Computed values

We ran r²SCAN+rVV10 on Ba2RhPd3Bi4 [P-4m2] and found that its states at the Fermi level is 0.59 per eV per atom.
We ran r²SCAN on ordered Zr0.5Ti0.5Ta [F-43m] and found that its states at the Fermi level is 1.25 per eV per atom.